At the r²SCAN level, Ir substituting for Si in Fe5Si3 (P63/mcm) (1 in 12) (remark: doubtful: the cells may differ in a second way, such as a distortion that only some of them made, so their differences needn't come from the stated change) shows a substitutional energy of 1.21 eV.